First-principles data

Formula  Symmetry  Theory  Result
Ti₂Te  P6₃/mmc  PET-MAD-S 1.6 (machine-learned potential)  isotropic shear modulus μ (Hill approximation) 60.83 GPa; polycrystalline Young's modulus (Hill) 151.6 GPa; C11 154.7 GPa; C12 56.91 GPa; C13 67.74 GPa; C33 214.9 GPa
PbNbO3  Pm-3m  MACE-MPA-0 (machine-learned potential)  isotropic shear modulus μ (Hill approximation) 46.56 GPa; polycrystalline Young's modulus (Hill) 128.3 GPa; C11 269.1 GPa; C12 129.0 GPa; C44 35.23 GPa; Poisson's ratio νH in the Hill approximation 0.378
Fe3Al2Sn  P-3m1  PET-OMat-S (machine-learned potential)  isotropic shear modulus μ (Hill approximation) 79.66 GPa; polycrystalline Young's modulus (Hill) 204.0 GPa; C11 275.8 GPa; C12 102.9 GPa; C13 89.59 GPa; C33 278.4 GPa
HgGaSbTe  R3m  r2SCAN meta-GGA  isotropic shear modulus μ (Hill approximation) 22.32 GPa; polycrystalline Young's modulus (Hill) 57.50 GPa; C11 74.95 GPa; C12 27.69 GPa; C13 27.49 GPa; C33 93.84 GPa